Calculated properties

When a Ga atom (neighbours O at 1.81, 1.84 and 1.89 Å; H at 1.63 Å; nearest metal Ga at 2.99 Å; 1.63 Å from the defect) at an O vacancy holding one H (charge +1; as H on metal; the missing O was bonded to 1 In, 1 Ga and 1 Zn; nearest metals Ga at 1.7 Å, Zn at 2.0 Å, In at 2.3 Å, Ga at 2.8 Å and Ga at 3.3 Å) in amorphous InGaZnO4 of low density (5.53 g/cm³) is calculated with r2SCAN meta-GGA (remark: not checked against measurements; a learned potential made the glass; includes a lasting rearrangement of the glass; without the cell's charged background, about 0.2 eV higher per unit of positive charge; with the core hole its sign may differ), the initial-state Ga 1s binding-energy shift (relative to its element's mean in the defect-free film) is 0.99 eV and the initial-state Ga 1s binding-energy shift (relative to the same atom without the defect) is 0.67 eV.